We ran r2SCAN+rVV10 on a free-standing (101) slab of tetragonal (P42/nmc) HfO$_{2}$ with 6 cation layers (indexed on a 3.6 × 3.6 × 5.2 Å cell, 1×2 cell, bare) (remark: not checked against measurements; it may have no barrier to the lower form; only metastable) and found that its layer-averaged cation Bader charge (cation layer 1 from the surface, mean of top and bottom) is 2.65 e, its layer-averaged cation Bader charge (cation layer 2 from the surface, mean of top and bottom) is 2.68 e and its layer-averaged cation Bader charge (cation layer 3 from the surface, mean of top and bottom) is 2.68 e. When a free-standing (001) slab of tetragonal (P42/nmc) ZrO$_{2}$ with 2 cation layers (indexed on a 3.6 × 3.6 × 5.2 Å cell, in-plane lattice relaxed, with areas as cut, bare) is calculated with r2SCAN+rVV10 (remark: not checked against measurements), the layer-averaged cation Bader charge (cation layer 1 from the surface, mean of top and bottom) is 2.61 e. When a free-standing (100) film of 6 cation layers cut from polar orthorhombic (Pca21) Hf0.5Zr0.5O2 (polar axis c, Hf and Zr in alternate planes, with 2 NH3 taken up on each face per 26 Å² cell) is calculated with r2SCAN+rVV10 (remark: not checked against measurements), the mean cation q$_{Bader}$ (cation layer 1 from the +P face) is 2.62 e, the mean cation q$_{Bader}$ (cation layer 2 from the +P face) is 2.66 e, the mean cation q$_{Bader}$ (cation layer 3 from the +P face) is 2.67 e, the mean cation q$_{Bader}$ (cation layer 4 from the +P face) is 2.67 e, the mean cation q$_{Bader}$ (cation layer 5 from the +P face) is 2.67 e and the mean cation q$_{Bader}$ (cation layer 6 from the +P face) is 2.62 e.